Simulation summary

Formula, Case, Functional, Remark, Result
the gas-phase reaction Rh(hfac)(CO)2 + H2 → RhH(CO)2 + Hhfac, hfac: hexafluoroacetylacetonato, r²SCAN-D4//PBE0-D3(BJ), not checked against measurements; the saddle lies below the separated products; oxidative addition wasn't searched, "enthalpy of activation at 298 K (one step, relative to separated reactants) 100.9 kJ mol⁻¹"
monoclinic zirconium(IV) oxide, "F replacing O, q = +1, 3-coordinate O site, point group C1", r²SCAN, -, ⟨d(F–Zr)⟩ over 2 Zr neighbors of the defect F 2.183 Å; total spin moment m_spin 0 μB
gaseous SnH(OMe)2⁺, "singlet, cation of: hydridodimethoxotin", ωB97X-D3(BJ), -, Hirshfeld atomic charge of Sn 1.03 e; q_Hirshfeld(terminal H on central Sn) 0.05 e; Hirshfeld q(OMe) per ligand -0.03 e
a 4-atom Fe cluster on graphene, "lowest form found, unreacted with the surface", GGA-PBEsol, the same calculation in r2SCAN+rVV10 missed its lab check, "binding energy per atom relative to isolated adatoms (positive = bound) 1.57 eV; binding energy of one atom to the rest of the adsorbed cluster, relative to an isolated adatom (positive if bound) 2.55 eV; E/atom above the bulk metal 2.64 eV; average binding energy per atom of the supported cluster, free-atom reference (positive = bound) 3.02 eV; E_2 + E_2 − EN (adsorbed clusters, N the total number of atoms) 3.87 eV"
"(2×2)-O/Ru(0001) (0.25 ML, hcp hollow)", "Si atom (in C2H6ClSi; bonded to 2 C and Cl, and to O of the surface) of reacted SiMe2Cl2 (split into C2H6ClSi (on O and Ru) and Cl (on Ru)), adsorption density 0.99 nm⁻²", PBEsol ΔSCF on r²SCAN+rVV10 geometries, not checked against measurements; other products may be lower, "core-level Si 2p3/2 binding-energy shift (relative to Si bonded to 2 C and 2 Cl in gaseous SiMe2Cl2, after adding the adsorbate-free surface's work function) -1.44 eV"
reaction Cu(dmap)2* → Cu(CH3N(CH3)CH2C(CH3)O)(dmap)* + H* on Al-terminated θ-CuAl2(001) precovered with 1.1 dmap per nm², "1.83 nm² cell, dmap: 1-dimethylamino-2-propoxide", rev-vdW-DF2, the surface itself rearranges, "transition-state C–H bond length for the bond being broken 2.04 Å; absolute value of the transition-state imaginary frequency, frozen slab 484 cm-1; net Bader charge of the adsorbate at the transition state -2.72 e; ZPE correction to Ea,fwd -0.25 eV"
"SiH/NiSi(010) (Ni/Si-terminated, axis convention b < a < c)", -, r²SCAN+rVV10//rev-vdW-DF2, the same calculation in rev-vdW-DF2 missed its lab check, formation energy w.r.t. SiH4(g) + H2(g) -0.91 eV
isolated neutral Al–Br atom pair, "lowest state found, referenced to the free atoms", scalar-relativistic MP2, not checked against measurements, interaction energy at a separation of 1.8 Å -2.010 eV; interaction energy at a separation of 2 Å -4.070 eV
B3 aluminium antimonide, "Si replacing Sb, net charge -1 e", HSE, -, d(Si–Al) for the 4 closest Al atoms 2.46 Å; harmonic silicon–aluminum stretch constant for the 4 closest aluminum atoms 6.2 eV/Å²
the aqueous equilibrium [Fe(C2O4)2(H2O)2]⁻ + C2O4²⁻ ⇌ [Fe(C2O4)3]³⁻ + 2 H2O, "ligand, in any protonation state: oxalate", ωB97M-V/SMD//B3LYP-D4 with no outer waters, this method missed its lab check; the method's mean absolute error on like measurements is 8.1 log units, binding constant expressed as log10 K at 25 °C 14.9; ΔG° of reaction at 25 °C -85.1 kJ mol⁻¹
wurtzite ZnO with Sr on 16.7% of the cation sites, "stress-free, one quasi-random Zn40Sr8O48 cell", HSE, the same calculation in r2SCAN+rVV10 missed its lab check, "basal-plane high-frequency permittivity ε∞,11, 3 ∥ c 3.65; ε∞ (E ∥ c) 3.67"
an adatom of B on free-standing monolayer 2H-WSe2, -, r²SCAN+rVV10, the same atoms are lower as another defect; such values missed their lab check, (+1/0) donor level above the valence band 0.82 eV; (+1/0) donor level below the conduction band 0.88 eV; (+1/0) transition level referenced to vacuum -4.53 eV; (0/-1) acceptor level above the valence band 1.71 eV; (0/-1) acceptor level below the conduction band -0.01 eV; (0/-1) transition level referenced to vacuum -3.64 eV
amorphous InGaZnO4 (a-InGaZnO4), O atom (of those within 4 Å) whose 1s level changes most at an O vacancy (charge +2), HSE06 ΔSCF on r²SCAN geometries, "not checked against measurements; a learned potential made the glass; without the cell's charged background, about 0.2 eV higher per unit of positive charge; some sites include a lasting rearrangement of the glass", "chemical shift of the O 1s binding energy with respect to its average in the defect-free film, averaged over the 6 O atoms bound to 3 In and 1 Ga 0.24 eV; chemical shift of the O 1s binding energy with respect to its average in the defect-free film, averaged over the 4 O atoms bound to 3 In and 1 Zn 0.23 eV; chemical shift of the O 1s binding energy with respect to its average in the defect-free film, averaged over the 6 O atoms bound to 1 In and 2 Ga 0.58 eV; ΔEB(O 1s) relative to the O average in the defect-free film (mean of the 6 sites coordinated to 1 In, 1 Ga and 1 Zn) 0.34 eV; ΔEB(O 1s) relative to the O average in the defect-free film (mean of the 9 sites coordinated to 1 In, 1 Ga and 2 Zn) 0.65 eV; chemical shift of the O 1s binding energy with respect to its average in the defect-free film, averaged over the 3 O atoms bound to 1 In and 2 Zn -0.14 eV"
gas-phase reaction SiH(CH3)3 + CH3OH → SiH(CH3)2(OCH3) + CH4, -, r²SCAN-D4//ωB97X-D3(BJ), the same calculation in ωB97M-V missed its lab check on activation energies, enthalpic barrier at 298 K from infinitely separated reactants along the singlet reaction path 159.6 kJ mol⁻¹
a-In-Zn-O (cation ratio In:Zn = 1:3), "19 O atoms (those within 4 Å of the defect) at an O vacancy holding one H (charge -1; as H on metal; the missing O was bonded to 1 In and 3 Zn; nearest metals In at 1.4 Å, Zn at 1.8 Å, Zn at 2.1 Å, Zn at 2.7 Å and Zn at 3.3 Å)", r²SCAN, "not checked against measurements; a learned potential made the glass; it may ionize in a larger cell; metals trap two of the electrons, and in HSE06 such forms are almost never as stable as charge +1; without the cell's charged background, about 0.2 eV higher per unit of positive charge", "mean O 1s ΔBE (initial state, same atoms, defective minus defect-free) -0.15 eV"
amorphous Si3N4 with 4.3 NH2 and 4.3 NH per nm², "reaction RuO4 → RuO4* (in which the surface's Si-N bond parts) at a full inhibitor layer of 1,2,4-triazole (bound by triazole + NH2* → C2H2N3* + NH3; 3.4 per nm²), less one molecule per cell,, 1.16 nm² cell", r²SCAN+rVV10, "not checked against measurements; from a constrained structure, not a true saddle; its edge-sharing tetrahedra may be unusually reactive; one patch of a glass that a learned potential made; the slab has a lower form", "energy of the transition state with respect to the separated reactants 2.66 eV; ΔE‡ (from the adsorbed state) 3.29 eV; ΔETS, inhibited minus uninhibited surface, each at its best site 2.26 eV"